Simulation summary

* perovskite-type BaTiO₃ in which hafnium replaces 4 of the titanium atoms in 8 formula units, one SQS realization, cell and ions fully relaxed at 0 GPa, Cc, axes a_pc ≤ b_pc ≤ c_pc: r²SCAN+rVV10 (remark: this method missed its lab check; the cell is polar, so this may be a frozen ferroelectric's response) soft-mode frequency ω_s in the a direction 106 1/cm, b-axis soft-mode frequency 159 1/cm, soft TO mode frequency for E ∥ c 159 1/cm, relative contribution of the soft mode to the lattice dielectric constant along a 0.16, ratio of the soft-mode dielectric strength to the ionic permittivity along b 0.26, fractional soft-mode contribution to ε_ion along c 0.26
* gaseous ZnMe(hmds), name: (bis(trimethylsilyl)amido)(methyl)zinc: PBE0-D3(BJ)//ωB97X-D3(BJ) (remark: not checked against measurements; the ion is at best metastable) EA_adiab -0.09 eV, E(neutral) − E(anion) at the anion's equilibrium geometry 1.05 eV
* SiClI₃ adsorbed on the Ni/Si termination of NiSi(111): optB88-vdW//rev-vdW-DF2 (remark: the same calculation in rev-vdW-DF2 missed its lab check) adsorbate binding energy (negative = attractive) -0.87 eV, formation energy w.r.t. HCl(g) + SiH₄(g) + HI(g) + H₂(g) -3.71 eV
* ruthenium monosilicide (space group No. 221), suspended (111)-oriented film, 0.76 nm in thickness,, 9 atomic layers thick, Si-terminated top and bottom, current in the [12̄1] direction at 300 K: r²SCAN (remark: not checked against measurements) width-normalised Sharvin conductance G_Sh/W 6.47 G₀/nm, Sharvin conductance per unit area 0.662 ×10¹⁵ S/m², ballistic conductance per area normalized to the bulk value 1.53, electrical conductivity normalized to the bulk value for the same constant relaxation time 0.856
* amorphous In-Ga-Zn-O (In:Ga:Zn = 5:1:3), O atom (bonded to 2 In, 1 Ga and 1 Zn; 2.79 Å from the defect) at an O vacancy holding one H (charge -1; as H on metal; the missing O was bonded to 1 Ga and 2 Zn; nearest metals In at 1.6 Å, In at 1.8 Å, Zn at 1.9 Å, Zn at 3.5 Å and In at 3.6 Å): r²SCAN (remark: such values missed their lab check; a learned potential made the glass; it may ionize in a larger cell; metals trap two of the electrons, and in HSE06 such forms are almost never as stable as charge +1) C_Q(¹⁷O) 3.47 MHz, electric-field-gradient (EFG) asymmetry η 0.55
* α-cristobalite SiO₂(101) slab terminated by 4.9 single Si–OH groups per nm² of surface, etch step (*O)SiF3 + PF5(g) → *OPF4 + SiF4(g) (PF5 breaking the last Si-O back bond; once the site has reacted with 2 HF), A_cell = 1.63 nm²: rev-vdW-DF2//r²SCAN+rVV10 (remark: r2SCAN+rVV10 missed its lab check on barriers) intrinsic activation barrier (referenced to the adsorbed reactants) 1.81 eV, transition-state energy relative to the separated reactants 1.55 eV, E_a,rev (from adsorbed products) 1.92 eV, overall activation energy (maximum energy rise from any state to any later state, desorption included) 1.81 eV
* gaseous MoF3Cl2, name: dichlorotrifluoromolybdenum: ωB97X-D3(BJ) zero-point energy correction 0.270 eV, smallest harmonic wavenumber 98 1/cm, largest harmonic wavenumber 747 1/cm
* the aqueous equilibrium [Ni(H2O)6]²⁺ + H2PO2⁻ ⇌ [Ni(H2PO2)(H2O)5]⁺ + H2O, ligand, in any protonation state: hypophosphite: LC-ωPBE-D3(BJ)/SMD//B3LYP-D4 with no outer waters (remark: the same calculation in ωB97M-V/SMD missed its lab check; the method's mean absolute error on like measurements is 8.8 log units) log K for binding at 25 °C 6.9